Simulation summary

Compound; Symmetry; System; Method; Remark; Result; experimental value
PbSnSSe; R3m; -; HSE06@PBE; doubtful: the step to a band edge, which was taken from another method's bands, may not hold here; theoretical band gap 0.00 eV; -
Mo4S5Te3; Pm; -; PET-MAD-S 1.6+D3(BJ) (machine-learned potential); -; formation energy -0.72 eV per atom; -
corundum-type In2O3; R-3c; -; PBE; -; "lattice constant a 5.581 Å; lattice constant c 14.77 Å; density 6.945 g/cm³; mean distance to the nearest neighbour 2.158 Å; mean distance from In to its 6 nearest neighbours 2.224 Å"; a = 5.487, c = 14.51 Å (α, corundum), density = 7.311 g/cm³ (hexagonal)
GeSi2; C2/m; (001) surface, 13.5 Å film, hydrogen-capped; HSE06@PBE; -; theoretical band gap 1.37 eV; -